DFT results

In the lab, AlP (zincblende, F-43m) at ambient pressure shows a refractive index of 3 (298 K). wurtzite aluminum phosphide in No. 186 (pressure: 1 GPa) was studied in HSE06+BSE, where its refractive index at 589 nm including excitonic effects equals 3.111.
K₂BaSrI₆ in No. 146 was studied in HSE06+BSE, where its refractive index at 589 nm including excitonic effects equals 2.000.
Within HSE06+BSE, AgAlSiSe₄ in No. 82 is found to have a refractive index at 589 nm including excitonic effects of 2.823.
Rb₂CaCl₂I₂ in No. 139 (+2% biaxial strain parallel to (001), zero out-of-plane strain) was studied in HSE06+BSE, where its refractive index at 589 nm including excitonic effects equals 1.909.
orthorhombic beryllium silicon nitride in No. 33 ((001)-plane biaxial strain: -1.6%) was studied in G0W0+BSE (remark: doubtful: the result may have an error that comes from the set-up or the analysis), where its refractive index at 589 nm including excitonic effects equals 2.126.
Within HSE06+BSE, CaIn₂SnO₆ in No. 146 is found to have a refractive index at 589 nm including excitonic effects of 2.098.
Experimentally, unstrained ZnS (phase not stated) has a refractive index of 2.36 (optical region). 4H-zinc sulfide in No. 186 (+2.4% uniaxial deformation along [11-20], cell otherwise fixed) was studied in HSE06+BSE, where its refractive index at 589 nm including excitonic effects equals 2.575.
BaBi₂ZrO₆ in No. 148 (pressure: 3 GPa) was studied in HSE06+BSE, where its refractive index at 589 nm including excitonic effects equals 2.376.